Simulation summary

crystal  system  method  remark  result
CF3 adsorbed on the hydroxylated anatase TiO2 (001) surface (4.7 terminal OH nm⁻²)  non-dissociative adsorption, θ = 0.78 nm⁻²  r2SCAN+rVV10  a self-trapped state could be lower; the gap nearly closes, so it's sensitive to the cell and method; the real surface's reconstruction is left out; at best metastable, as a reacted form is lower in r2SCAN+rVV10; a bond of the surface opens  q_ads (Bader, net) 0.54 e; vacuum level shift upon adsorption -0.26 eV; size of the Hirshfeld-partitioned spin moment on the adsorbed species 0.00 Bohr magnetons
CHC(ads) → CH(ads) + C(ads) on mixed-terminated (Al/Ru) RuAl(110)  -  rev-vdW-DF2  this method missed its lab check  barrier height from the adsorbed reactant to the transition state 1.18 eV